pristine Cu(100), surface Cu atom (bonded to 8 Cu, and to Zn of the adsorbate; level with the adsorbate-free surface's top heavy atom; one of 4 alike) beside the adsorbed product of the step ZnEt2 → ZnEt* + Et*, adsorbate coverage of 0.99 per nm² by PBEsol ΔSCF on r²SCAN+rVV10 geometries (remark: its lab check passed, but had no case like this; the product may have lower forms) => Cu 2p3/2 BE (vs. EF, one-point calibration to experiment) 932.64 eV, Cu 2p3/2 core-level shift with respect to the substrate line -0.17 eV